Calculated properties

| Compound | Space group | Case | Theory | Longest Sc–X distance (X = first-shell neighbor) [Å] | Mean transverse strain ε$_{trans}$ [%] |
|---|---|---|---|---|---|
| O$_{4}$ScTa | Cmc2$_{1}$, orthorhombic | -1.2% [100] uniaxial strain | r2SCAN | 2.505 | 0.537 |